{"formula": "α-germanium", "case": "Ag_Ge center, at the measured lattice, charge -2, spin 1/2, about Cs symmetry, nucleus: Ge with 4 Ge at 2.43 to 2.46 Å, 6.17 Å from the atom with the most spin", "xc": "PBEsol on HSE06 geometries", "remark": "probably depends on the cell's size; sensitive to the k-mesh; the isotropic part lacks core polarization", "isotropic component of the germanium-73 hyperfine tensor [MHz]": -4.64, "⁷³Ge axial hyperfine parameter b (defined by A∥ = a + 2b) [MHz]": -0.80}
{"formula": "zinc-blende Si0.5Ge0.5", "case": "Ni_Si center, an ordered alloy, charge +1, spin 1/2, about C3v symmetry, nucleus: Ge with 1 Ni at 2.34 Å and 3 Si at 2.39 to 2.43 Å, 2.34 Å from the atom with the most spin, mean of 3 alike", "xc": "DD-PBE0 on HSE06 geometries", "remark": "sensitive to the k-mesh; rough, as it's sensitive to the k-mesh; the isotropic part lacks core polarization", "isotropic component of the germanium-73 hyperfine tensor [MHz]": -5.39, "⁷³Ge axial hyperfine parameter b (defined by A∥ = a + 2b) [MHz]": -1.38}
{"formula": "α-quartz germanium dioxide", "case": "(Al_Ge + Y_Ge) complex, charge -1, spin 1/2, about C1 symmetry, nucleus: Ge with 4 O at 1.71 to 1.75 Å, 3.58 Å from the atom with the most spin", "xc": "HSE06", "remark": "the isotropic part lacks core polarization", "isotropic component of the germanium-73 hyperfine tensor [MHz]": 1.87, "⁷³Ge axial hyperfine parameter b (defined by A∥ = a + 2b) [MHz]": 0.04}
{"formula": "monoclinic zirconia", "case": "(Al_Zr + Ge_Zr) complex, charge 0, spin 1/2, about C1 symmetry, nucleus: Ge with 4 O at 1.80 to 1.83 Å, part of the defect, 2.7 Å from the atom with the most spin", "xc": "r2SCAN on HSE06 geometries", "remark": "a lower, rearranged state exists; the isotropic part lacks core polarization", "isotropic component of the germanium-73 hyperfine tensor [MHz]": 4.12, "⁷³Ge axial hyperfine parameter b (defined by A∥ = a + 2b) [MHz]": 0.16}
{"formula": "2H-aluminum nitride", "case": "(Ge_Al + Y_Al) complex, charge 0, spin 1/2, about C1 symmetry, nucleus: Ge with 4 N at 1.91 to 1.96 Å, part of the defect and with the most spin", "xc": "PBEsol on HSE06 geometries", "remark": "this charge is never the stable one; the isotropic part lacks core polarization", "isotropic component of the germanium-73 hyperfine tensor [MHz]": -282, "⁷³Ge axial hyperfine parameter b (defined by A∥ = a + 2b) [MHz]": -7.92}
{"formula": "α-quartz SiO2", "sg": "P3221", "case": "Ge on Si's site next to Mg on Si's site, charge -1, spin 1/2, about C1 symmetry, nucleus: Ge with 4 O at 1.73 to 1.74 Å, part of the defect, 1.74 Å from the atom with the most spin", "xc": "PBEsol on HSE06 geometries", "remark": "HSE06, which gave the structure, may spread the hole too far; the isotropic part lacks core polarization", "isotropic component of the germanium-73 hyperfine tensor [MHz]": 14.0, "⁷³Ge axial hyperfine parameter b (defined by A∥ = a + 2b) [MHz]": -0.31}
{"formula": "cubic diamond (carbon)", "case": "(Ge_C + C_i) complex, charge +1, spin 1/2, about C1 symmetry, nucleus: Ge with 4 C at 1.78 to 1.82 Å, part of the defect, 2.38 Å from the atom with the most spin", "xc": "HSE06", "remark": "the isotropic part lacks core polarization", "isotropic component of the germanium-73 hyperfine tensor [MHz]": 4.22, "⁷³Ge axial hyperfine parameter b (defined by A∥ = a + 2b) [MHz]": -0.39}
{"formula": "diamond cubic silicon", "sg": "Fd-3m", "case": "(Au_Si + Ge_Si) complex, charge +1, spin 1, about Cs symmetry, nucleus: Ge with 3 Si at 2.39 to 2.40 Å and 1 Au at 2.57 Å, part of the defect, 2.57 Å from the atom with the most spin", "xc": "DD-PBE0 on HSE06 geometries", "remark": "the ground state is unsure; the isotropic part lacks core polarization", "isotropic component of the germanium-73 hyperfine tensor [MHz]": 1.62, "⁷³Ge axial hyperfine parameter b (defined by A∥ = a + 2b) [MHz]": -0.42}
{"formula": "beta-gallium oxide", "sg": "C2/m", "case": "(Be_Ga + Ge_Ga) complex, charge +1, spin 1/2, on the Ga site with 4 O at a mean 1.84 Å and the Ga site with 4 O at a mean 1.84 Å, about C1 symmetry, nucleus: Ge with 4 O at 1.76 to 1.78 Å, part of the defect, 3.35 Å from the atom with the most spin", "xc": "r2SCAN on HSE06 geometries", "remark": "the isotropic part lacks core polarization", "isotropic component of the germanium-73 hyperfine tensor [MHz]": 0.45, "⁷³Ge axial hyperfine parameter b (defined by A∥ = a + 2b) [MHz]": -0.06}
{"formula": "zinc-blende GaP", "sg": "F-43m", "case": "Ge on P's site, charge 0, spin 1/2, about C1 symmetry, nucleus: Ge with 4 Ga at 2.38 to 2.52 Å, part of the defect and with the most spin", "xc": "DD-PBE0 on HSE06 geometries", "remark": "sensitive to the k-mesh; the isotropic part lacks core polarization", "isotropic component of the germanium-73 hyperfine tensor [MHz]": 5.87, "⁷³Ge axial hyperfine parameter b (defined by A∥ = a + 2b) [MHz]": -13.1}
{"formula": "alpha-alumina", "sg": "R-3c", "case": "(Ge_Al + La_Al) complex, charge +2, spin 1/2, about C1 symmetry, nucleus: Ge with 6 O at 1.87 to 1.94 Å, part of the defect, 5.34 Å from the atom with the most spin", "xc": "DD-PBE0 on HSE06 geometries", "remark": "the isotropic part lacks core polarization", "isotropic component of the germanium-73 hyperfine tensor [MHz]": 0.13, "⁷³Ge axial hyperfine parameter b (defined by A∥ = a + 2b) [MHz]": -0.02}